Computed values

Crystal  Symmetry  System  Method  Remark  Density of states within about 0.2 eV of the Fermi level [states/eV per atom]
Nb3CN2  Amm2  -  DFT-PBEsol  -  0.260
HfTaSe4  P2/m  sheet, 4 layers  PBE+D3(BJ)  doubtful: the k-mesh, or the interpolation on it, may be too coarse  0.384